{"compound": "RuPdGeSi", "space_group": "No. 31", "method": "r²SCAN", "volume [Å³ per atom]": 14.6}
{"compound": "In2GaAs2Sb", "space_group": "I-4m2", "system": "(100) surface, 8.6 Å film", "method": "HSE06", "computed band gap [eV]": 1.12}